Calculated properties

At the r²SCAN+rVV10 on rescaled rev-vdW-DF2 geometries level, the C_Si defect 5.0 Å beneath the Ni/Si-terminated (010) surface of NiSi (indexed with b < a < c) (remark: the same calculation in rev-vdW-DF2 missed its lab check on pure metals) shows a substitution energy of C for Si (C referenced to gas-phase CH₄ minus 2 H₂, Si to solid Si) of 4.39 eV.

At the BEEF-vdW on rescaled rev-vdW-DF2 geometries level, a substitutional O atom in the top layer of Cu(100) (off-site relaxation of O) (remark: the same calculation in rev-vdW-DF2 missed its lab check on pure metals) shows a ΔE for host + H₂O(g) → host with O replacing one Cu + H₂(g) + Cu(s) of 0.94 eV and an E_segr from a like site at 5.4 Å depth to this site (negative if exothermic) of -1.63 eV.

According to RPBE on rescaled rev-vdW-DF2 geometries, Ta in place of one Ir atom 2.2 Å below the Ir(111) surface (remark: the same calculation in rev-vdW-DF2 missed its lab check on pure metals) has a substitution energy E_sub (Ta on the Ir site, elemental solid reference states) of -2.81 eV and an E_segr from a like site at 4.4 Å depth to this site (negative if exothermic) of -0.62 eV.

According to BEEF-vdW on rescaled rev-vdW-DF2 geometries, the Br_Ir defect 2.3 Å beneath the Al/Ir-terminated (110) surface of IrAl (remark: the same calculation in rev-vdW-DF2 missed its lab check on pure metals) has a ΔE for host + HBr(g) → host with Br replacing one Ir + ½ H₂(g) + Ir(s) of 5.03 eV and an E_segr from a like site at 4.4 Å depth to this site (negative if exothermic) of -1.23 eV.